Crystal  Symmetry  System  Functional  Remark  Result
diamond cubic silicon  Fd-3m  Co(i)–Sn(Si), charge +1, spin 1, about C2v symmetry, nucleus: Si with 4 Si at 2.36 to 2.39 Å and 1 Co at 2.70 Å, 2.7 Å from the atom with the most spin  PBEsol on HSE06 geometries  -  integrated spin magnetization in the atom's Voronoi volume 0.003 electrons
ferroelectric orthorhombic hafnia  -  Mg(Hf)–F(O), charge 0, spin 1/2, on the O site with 3 Hf at a mean 2.10 Å, about C1 symmetry, nucleus: Hf with 7 O at 2.02 to 2.24 Å, 2.24 Å from the atom with the most spin  hybrid DFT (HSE06)  this charge is never the stable one; the electron may be partly the host's own  integrated spin magnetization in the atom's Voronoi volume -0.010 electrons; p-projected spin magnetization within the atom's PAW sphere -0.001 electrons; d-orbital spin population in the atom's PAW sphere -0.010 electrons
cassiterite (tin dioxide)  -  point defect In(Sn), charge +1, spin 1, about C2v symmetry, nucleus: Sn with 6 O at 2.05 to 2.08 Å, 3.64 Å from the atom with the most spin, mean of 4 alike  r²SCAN on HSE06 geometries  -  integrated spin magnetization in the atom's Voronoi volume -0.001 electrons
4H-silicon carbide  P63mc  H(i)–Ti(Si), 4H polytype, charge 0, spin 1/2, on the quasi-cubic site of Si, about Cs symmetry, nucleus: Si with 4 C at 1.88 to 1.91 Å, 3.39 Å from the atom with the most spin  DD-PBE0 on HSE06 geometries  this charge is never the stable one  integrated spin magnetization in the atom's Voronoi volume 0.019 electrons